cubic MnFe₄Ge₃ (manganese iron germanide) in Im3̄m | HSE06 (remark: doubtful: it includes the strain energy of another functional's geometry) | energy of mixing ΔE_mix (reference states: Mn₅Ge₃ and Fe₅Ge₃, both in space group Im3̄m): 12.27 meV atom⁻¹
rhombohedral Mn₂Fe₃Ge₃ (manganese iron germanide) in R3̄m | LDA (VWN) (remark: doubtful: it includes the strain energy of another functional's geometry) | energy of mixing ΔE_mix (reference states: Mn₅Ge₃ and Fe₅Ge₃, both in space group Im3̄m): -50.50 meV atom⁻¹